[rev-vdW-DF2] NH3* on Al-terminated Ni2Al3(10-11) (remark: this method missed its lab check on binding energies): harmonic free energy of adsorption at 10 Pa (200 °C) = 0.00 eV, harmonic free energy of adsorption at 10 Pa (300 °C) = 0.21 eV, harmonic free energy of adsorption at 10 Pa (400 °C) = 0.42 eV
[rev-vdW-DF2] CuI adsorbate on Al/Cu-terminated θ-phase CuAl2(101) (remark: this method missed its lab check on binding energies): harmonic free energy of adsorption at 10 Pa (200 °C) = -2.08 eV, harmonic free energy of adsorption at 10 Pa (300 °C) = -1.84 eV, harmonic free energy of adsorption at 10 Pa (400 °C) = -1.61 eV
[rev-vdW-DF2] HCHO adsorbed on Al/Cu-terminated η2-CuAl(001) (axes b < c < a) (remark: this method missed its lab check on binding energies): harmonic free energy of adsorption at 10 Pa (200 °C) = -0.90 eV, harmonic free energy of adsorption at 10 Pa (300 °C) = -0.65 eV, harmonic free energy of adsorption at 10 Pa (400 °C) = -0.40 eV
[RPBE//rev-vdW-DF2] HCN* on Al-terminated NiAl(100) (remark: the same calculation in rev-vdW-DF2 missed its lab check on binding energies): harmonic free energy of adsorption at 10 Pa (200 °C) = -0.46 eV, harmonic free energy of adsorption at 10 Pa (300 °C) = -0.19 eV, harmonic free energy of adsorption at 10 Pa (400 °C) = 0.07 eV
[optB88-vdW//rev-vdW-DF2] Al(Me-amd)Cl2 adsorbed on Al/Ru-terminated RuAl(110), Me-amd: N,N'-dimethylacetamidinate (remark: the same calculation in rev-vdW-DF2 missed its lab check on binding energies): harmonic free energy of adsorption at 10 Pa (200 °C) = -0.60 eV, harmonic free energy of adsorption at 10 Pa (300 °C) = -0.28 eV, harmonic free energy of adsorption at 10 Pa (400 °C) = 0.03 eV
[optB88-vdW//rev-vdW-DF2] adsorbed CH3CH2NH2 on Co/Si-terminated CoSi2(110) (remark: the same calculation in rev-vdW-DF2 missed its lab check on binding energies): harmonic free energy of adsorption at 10 Pa (200 °C) = 0.01 eV, harmonic free energy of adsorption at 10 Pa (300 °C) = 0.27 eV, harmonic free energy of adsorption at 10 Pa (400 °C) = 0.52 eV